First-principles data

Formula	Symmetry	Case	Theory	Remark	Principal ²⁷Al hyperfine value (smallest in size) [MHz]	Principal ²⁷Al hyperfine value (middle in size) [MHz]	Principal ²⁷Al hyperfine value (largest in size) [MHz]
wurtzite aluminium nitride	P6$_3$mc	interstitial H atom adjacent to a Li atom occupying an Al lattice site, charge 0, spin 1/2, about Cs symmetry, nucleus: Al with 4 N at 1.87 to 1.89 Å, 1.89 Å from the atom with the most spin, mean of 2 alike	HSE	the isotropic part lacks core polarization	-25.9	-28.6	-29.6
sapphire (aluminium oxide)	-	vacant Al site adjacent to a Ga atom occupying an Al lattice site, charge -2, spin 1/2, about C1 symmetry, nucleus: Al with 6 O at 1.83 to 1.96 Å, 1.86 Å from the atom with the most spin	HSE	the isotropic part lacks core polarization	-22.7	-26.2	-27.0